Computed values

PBE0-D3(BJ)//ωB97X-D3(BJ) gives the formation of the SiH2Br⁺/H⁻ ion pair in electron collisions with free SiH3Br molecules (remark: not checked against measurements) a thermochemical threshold energy at 0 K of 10.95 eV.

B2GP-PLYP-D3(BJ)//ωB97X-D3(BJ) gives the reaction InH(NH2)2(g) + e⁻ → In(NH2)2⁻(g) + H(g) (remark: not checked against measurements) a thermochemical threshold energy at 0 K of 1.12 eV.

transition-state theory on rev-vdW-DF2 on r²SCAN+rVV10 geometries predicts that one H2 molecule in vitreous Al3O3N (remark: not checked against measurements; a learned potential made the glass; for the intact gas, which may also react with the glass; uncertain by an order of magnitude or more; a real film may be far more permeable) has a log10 of the permeability in mol/(m s Pa) (dilute gas, 25 °C, median over 5 cells) of -53.5, a log10 of the permeability in mol/(m s Pa) (dilute gas, 200 °C, median over 5 cells) of -38.9 and a log10 of the permeability in mol/(m s Pa) (dilute gas, 400 °C, median over 5 cells) of -31.4.

HSE06 on r²SCAN+rVV10 geometries gives polar orthorhombic (Pca21) Hf0.5Zr0.5O2 with Al on 3.12% of the cation sites, Ga on 3.12% of the cation sites and compensating vacancies on 1.56% of the O sites (stress-free, one quasi-random Hf15Zr15AlGaO63 cell, uniform polarization reversal with the polar and spacer layers swapping roles) (remark: not checked against measurements) a switching barrier of 41.6 meV per formula unit.

HISS + transition-state theory with r²SCAN prefactors gives H interstitial in 1:2:1 (In:Ga:Zn) amorphous In-Ga-Zn oxide (structure 2, 171 atoms per cell) (remark: a learned potential made the glass; the activation energy is too high, to judge by measurements; the highest saddle's energy is only estimated) an activation energy of the defect's diffusivity (charge +1, 100 to 400 °C) of 1.33 eV and a log10 of the diffusivity's Arrhenius prefactor in cm²/s (charge +1, 100 to 400 °C) of -1.5.

r²SCAN+rVV10 with PBEsol's Born charges and ε∞ gives rutile TiO2 with 2 Al for Ti and 2 F for O in 8 formula units (lowest arrangement found, stress-free, space group Cm, the ideal rutile cell's axes a ≤ b, single domain at 0 K and fixed strain) (remark: this method missed its lab check; undoped rutile TiO2 comes out much too soft) a lowest principal static permittivity of 34.5, a middle principal static permittivity of 48.6 and a highest principal static permittivity of 65.6.

DLPNO-CCSD(T)/CBS//B3LYP-D4 plus ωB97M-V/SMD solvation predicts that the aqueous oxidation of the Si-H bond of SiH(SiH3)2-H (a cluster model of silicon) by H2O2 with NH3 (microsolvated by 3 additional waters, 1 M etchant with its components preassociated, oxidation via a stepwise route) (remark: this method missed its lab check) has a Gibbs energy of the reactant complex relative to the separated reactants (25 °C) of 29.3 kJ/mol, a Gibbs energy of the first transition state relative to the separated reactants (Si-O forms, 25 °C) of 69.4 kJ/mol, a Gibbs energy of the intermediate relative to the separated reactants (adduct, 25 °C) of 63.3 kJ/mol, a Gibbs energy of the second transition state relative to the separated reactants (H-O forms, Si-H breaks and O-O breaks, 25 °C) of 104.7 kJ/mol and a Gibbs energy of the product complex relative to the separated reactants (25 °C) of -387.9 kJ/mol.

transition-state theory on HSE06-D3(BJ)//r²SCAN+rVV10 (no better than guessing on published processes) gives the initial uptake of tricarbonyl(trimethylenemethane)ruthenium after the inhibitor trimethoxy(propyl)silane (100 Pa; a full layer wherever it stays) on amorphous Si3N4 with 4.3 NH2 and 4.3 NH per nm² versus amorphous SiO2 with 4.1 OH per nm² (precursor at 10 Pa) (remark: r2SCAN+rVV10 missed its lab check on sticking probabilities; first steps on ideal surfaces, not a film's selectivity; one patch of a glass that a learned potential made; the limits are for a further step that takes 1 s or no time; the reference surface relaxed to a lower form; the slab has a lower form; this approach missed its lab check on selectivity) a lower limit of log10 of the uptake rate on Si3N4 over that on SiO2 (150 °C) of -5.6, a lower limit of log10 of the uptake rate on Si3N4 over that on SiO2 (250 °C) of -6.3, a lower limit of log10 of the uptake rate on Si3N4 over that on SiO2 (350 °C) of -5.0, a upper limit of log10 of the uptake rate on Si3N4 over that on SiO2 (150 °C) of -2.3, a upper limit of log10 of the uptake rate on Si3N4 over that on SiO2 (250 °C) of 0.5 and a upper limit of log10 of the uptake rate on Si3N4 over that on SiO2 (350 °C) of 2.7.

rev-vdW-DF2 predicts that the reaction dmap* + N2H4* → Hdmap* + NH2NH* on Ni(111) (Hdmap: 1-dimethylamino-2-propanol, dmap: 1-dimethylamino-2-propoxide) (remark: the saddle is only one stage's, and another may be higher; DFT didn't follow the whole path) has a N-H distance in the transition state (breaking bond) of 1.35 Å, a O-H distance in the transition state (forming bond) of 1.15 Å, a magnitude of the transition state's imaginary frequency (rigid slab) of 364 cm-1, a net Bader charge on the adsorbate in the transition state of -0.37 e and a zero-point correction to the forward barrier of -0.16 eV.

PBEsol on rescaled r²SCAN geometries predicts that an unsupported 1.05-nm-thick nanosheet with (110) faces, made of RuAl [Pm-3m, No. 221] (5 atomic layers thick, top surface covered by an ordered chlorine overlayer at 7.9 atoms nm⁻², T = 300 K, current ∥ [001]) (remark: not checked against measurements; functionals differ widely on its moments; the adsorbed atoms are so close that they probably repel and overlap) has a ballistic conductance per width of 16.1 G₀/nm, a ballistic conductance per cross-sectional area of 1.18 ×10¹⁵ S/m², a ratio to the bulk's ballistic conductance per area of 0.924, a ratio to the bulk's conductivity (at the same constant relaxation time) of 0.633 and a ratio to the clean film's ballistic conductance (along the same crystal direction) of 1.01.

HISS gives H interstitial in 1:4:1 (In:Ga:Zn) amorphous In-Ga-Zn oxide (structure 3, 174 atoms per cell, EF = EC, μ = ½E(H2)) (remark: a learned potential made the glass; the activation energy is too high, to judge by measurements) a lowest formation energy plus long-range migration barrier (charge +1) of 1.36 eV.

PBEsol on r²SCAN+rVV10 geometries gives an unsupported orthorhombic TiO2(110) film (α-PbO2 type, Pbcn, 3 cation layers) (clean slab, indexed to a 4.5 × 5.5 × 4.9 Å bulk cell) (remark: not checked against measurements; these methods wrongly put other TiO2 phases below rutile) an energy relative to the bulk rutile (P42/mnm) phase of 332.7 meV per cation and an energy of the crystal that it was cut from relative to the bulk rutile (P42/mnm) phase of -23.0 meV per cation.